PBEsol predicts that Pd8PtTe6 (Cm) (two solute atoms near each other) has an electronic DOS in a window of about ±0.4 eV centered on the Fermi energy of 0.532 states/eV per atom and a binding energy E_b of the defect pair (negative for attraction) of 0.097 eV.